Simulation summary

Task: estimate the r2SCAN+rVV10 result for PtCs$_{5}$Sb$_{2}$ [R$\bar{3}$m].
Answer: DOS at E$_{F}$ 0.56 per eV per atom